Simulation summary

GaRuMnTa [#216] by OFR2 → net magnetic moment μ 0.23 Bohr magnetons per atom
RhSrF6 [#166] by r²SCAN+D3(BJ) → net magnetic moment μ 0.12 Bohr magnetons per atom
Al4Cu3Mn [#123] by r2SCAN meta-GGA → net magnetic moment μ 0.36 Bohr magnetons per atom
CrLaSe3 [#62], (010) facet, 5.9-Å-thick slab by HSE06 hybrid DFT → net magnetic moment μ 0.60 Bohr magnetons per atom
CoPtCu2 [I4/mmm], (100) surface, 7.3 Å film by AM05 → net magnetic moment μ 0.54 Bohr magnetons per atom
RuPrGe [#129] by BEEF-vdW → net magnetic moment μ 0.89 Bohr magnetons per atom
SnNi5 [#65], (100) facet, 3.7-Å-thick slab by PBEsol+SOC (remark: doubtful) → net magnetic moment μ 0.34 Bohr magnetons per atom
Ga4NiCo2Ir [#166], (11-20) facet, 10.3-Å-thick slab by HSE06 hybrid DFT (remark: doubtful: the cells may be in different spin or electronic states, so their differences needn't come from the stated change) → net magnetic moment μ 0.38 Bohr magnetons per atom
Ni5Co [#123], (101) facet, 11.9-Å-thick slab by BLYP → net magnetic moment μ 0.81 Bohr magnetons per atom
CoAl5 [P-3m1], (11-20) surface, 8.4 Å film by DFT-LDA → net magnetic moment μ 0.07 Bohr magnetons per atom
Ni2Pt, slab cut parallel to the (001) plane, roughly 11 angstroms thick by r2SCAN meta-GGA → net magnetic moment μ 0.70 Bohr magnetons per atom
Co2V2O7 [C2/m], (010) surface, 8.5 Å film by HSE06 hybrid DFT → net magnetic moment μ 0.55 Bohr magnetons per atom
FeCuSb [#129], (100) facet, 3.8-Å-thick slab by r2SCAN meta-GGA → net magnetic moment μ 1.06 Bohr magnetons per atom
CoRb2F6 [#225] by DFT (PBEsol) → net magnetic moment μ 0.11 Bohr magnetons per atom
Fe2PtAu [P4/mmm], (110) surface, 7.6 Å film by DFT-LDA → net magnetic moment μ 1.58 Bohr magnetons per atom
Ga3Co2Mn [#123] by HSEsol → net magnetic moment μ 0.55 Bohr magnetons per atom